Computed values

- Ti12Cu3Ni intermetallic [I4/mmm, No. 139], under uniaxial strain of +2% in the [110] direction: DFT-r2SCAN mean transverse strain ε_trans -0.709 %
- vanadium zinc aluminum carbide V4ZnAlC2 [P-6m2, No. 187], under uniaxial strain of +2% in the [1-100] direction: DFT-r2SCAN mean transverse strain ε_trans -0.427 %
- W2Si3C5 [Imm2, No. 44], under uniaxial strain of +3% in the [010] direction: DFT-r2SCAN (remark: doubtful: the cells may differ in a second way, such as a distortion that only some of them made, so their differences needn't come from the stated change) mean transverse strain ε_trans -1.998 %
- titanium ruthenium platinum silicide TiRuPt2Si5 [P3m1, No. 156], under uniaxial strain of +0.75% in the [0001] direction: DFT-r2SCAN mean transverse strain ε_trans -0.261 %
- CuFeBi intermetallic [P4/nmm, No. 129], under uniaxial strain of +0.8% in the [001] direction: DFT-PBEsol mean transverse strain ε_trans -0.212 %
- TiSiP [P4/nmm], +0.5% uniaxial strain along [110]: DFT-r2SCAN mean transverse strain ε_trans -0.068 %
- Zn5Hg3S6Te2 [P3m1, No. 156], under uniaxial strain of -0.5% in the [0001] direction: DFT-r2SCAN mean transverse strain ε_trans 0.150 %
- magnesium lead tin selenide MgPb3Sn2Se6 [P3m1, No. 156], under uniaxial strain of -2% in the [11-20] direction: DFT-r2SCAN mean transverse strain ε_trans 0.620 %